Within HSE06 (relaxed in HSE06) + transition-state theory with r²SCAN prefactors, an O vacancy in amorphous InGaZnO4 of low density (4.75 g/cm³) (168-atom sample no. 6) (remark: a learned potential made the glass; not checked against measurements) is found to have a log₁₀ D$_q$ (cm² s⁻¹), q = +2, at 100 °C of -24.5, a log₁₀ D$_q$ (cm² s⁻¹), q = +2, at 200 °C of -19.3, a log₁₀ D$_q$ (cm² s⁻¹), q = +2, at 300 °C of -15.9 and a log₁₀ D$_q$ (cm² s⁻¹), q = +2, at 400 °C of -13.6.